Simulation summary

Hf4SSe6Te [P3m1, #156], O_Se center (site 6 of 6), substitution level 1/24 | r2SCAN+D3(BJ)-ATM | substitution energy: -2.46 eV
SnGe5 [P6_3mc, #186], As_Ge center (site 4 of 5), substitution level 1/40 | GGA-PBEsol (remark: doubtful) | substitution energy: 0.33 eV
alpha-AgGaO2, Li_Ag center, substitution level 1/7 | r2SCAN meta-GGA | substitution energy: -1.98 eV
MoN [P31c, #159], Mg_Mo center (site 1 of 2), substitution level 1/24 | MACE-MPA-0 (machine-learned potential) | substitution energy: -0.43 eV
In5GaAs4Sb2 [P3m1, #156], Sn_As center (site 1 of 4), substitution level 1/12 | GGA-PBEsol | substitution energy: 1.06 eV
GaAl5N4P2 [P3m1, #156], Ge_P center (next to 4 Al), substitution level 1/8 | DFT-LDA (remark: doubtful: it includes the strain energy of another functional's geometry) | substitution energy: 1.59 eV
CdIn2O4 [I4_1/amd, #141], Tl_Cd center, substitution level 1/4 | PET-OMat-S (machine-learned potential) | substitution energy: 1.23 eV
MgMoN2 [P63/mmc], Sr substituting for Mg, 1 in 8 | GGA-PBEsol | substitution energy: 2.26 eV
WPt6Ag [P4/mmm, #123], Li_Ag center, substitution level 1/4 | r2SCAN+SOC | substitution energy: -1.52 eV
CdHg2Zn3S6 [P3m1, #156], In_Zn center (site 1 of 3), substitution level 1/12 | HSE06 hybrid DFT (remark: doubtful) | substitution energy: 1.32 eV
WCoNi2 [I4/mmm, #139], Cu_Ni center, substitution level 1/18 | OFR2 (remark: doubtful: it includes the strain energy of another functional's geometry) | substitution energy: 0.55 eV
La2Ni4AlP3 [P-4m2, #115], Hg_Al center, substitution level 1/4 | GGA-PBEsol | substitution energy: 1.58 eV
BaZn3Al4 [P4/mmm, #123], Pb_Al center, substitution level 1/16 | optB88-vdW (remark: doubtful: it includes the strain energy of another functional's geometry) | substitution energy: 0.60 eV
Sr3SiO5 [P4/ncc, #130], Ag_Sr center (6-fold site), substitution level 1/12 | HSE06 hybrid DFT (remark: doubtful: it includes the strain energy of another functional's geometry) | substitution energy: 6.53 eV
La3ScO6 [Cmc2_1, #36], N_O center (site 1 of 4), substitution level 1/24 | GGA-PBEsol | substitution energy: 5.67 eV
CsCl-type RhIn [Pm-3m], Pb substituting for In, 1 in 16 | HSE06 hybrid DFT | substitution energy: 1.58 eV
HfTiGe2O8 [Cm], N substituting for O (site 4 of 8), 1 in 24 | SevenNet-0 (machine-learned potential) | substitution energy: 4.36 eV
LaPd4ZnAl2 [R-3m, #166], Ga_Zn center, substitution level 1/4 | OFR2 (remark: doubtful: it includes the strain energy of another functional's geometry) | substitution energy: -0.11 eV
CrF5 [Pbcm, #57], Ta_Cr center, substitution level 1/4 | rVV10 | substitution energy: -5.85 eV
AgGa2Se4 [P-42m], Mn substituting for Ag, 1 in 4 | HSE06 hybrid DFT (remark: doubtful) | substitution energy: -2.25 eV
SrSi2-type BaSi2, Mn_Si center, substitution level 1/16 | PET-OMat-S (machine-learned potential) | substitution energy: 0.65 eV
chalcopyrite ZnSnAs2, Ga_Sn center, substitution level 1/8 | MACE-MPA-0 (machine-learned potential) | substitution energy: -0.32 eV
SnSb2Te4 [R-3m, #166], Mn_Sn center, substitution level 1/4 | r2SCAN+rVV10 | substitution energy: -0.41 eV
MgZn2O3 [C222_1, #20], Cu_Mg center, substitution level 1/8 | r2SCAN meta-GGA | substitution energy: 5.01 eV
tetragonal PtS, Ca_Pt center, substitution level 1/16 | GGA-PBEsol (remark: doubtful: it includes the strain energy of another functional's geometry) | substitution energy: -2.60 eV
CdAs2 [I4122], Mn substituting for As, 1 in 16 | GGA-PBEsol | substitution energy: 2.24 eV
KZnAs [P-6m2, #187], P_As center, substitution level 1/12 | AM05 (remark: doubtful: it includes the strain energy of another functional's geometry) | substitution energy: 0.01 eV
orthorhombic ZnSiN2 [Pna2_1, #33], Sb_Si center, substitution level 1/8 | MACE-MPA-0 (machine-learned potential) | substitution energy: 5.17 eV
Y5AgZn2 [Fmmm], La substituting for Y (15-fold site), 1 in 20 | HSE06 hybrid DFT | substitution energy: 0.21 eV
Rb3MgH5 [I4/mcm], Bi substituting for Mg, 1 in 4 | HSE06 hybrid DFT (remark: doubtful: it includes the strain energy of another functional's geometry) | substitution energy: 2.91 eV
Ca3LaTi4O12 [Pm, #6], Sc_Ti center (site 2 of 2), substitution level 1/8 | r2SCAN meta-GGA | substitution energy: -1.08 eV
Li2LaAlO4 [I-42m, #121], Cd_Li center, substitution level 1/8 | r2SCAN meta-GGA (remark: doubtful) | substitution energy: 4.75 eV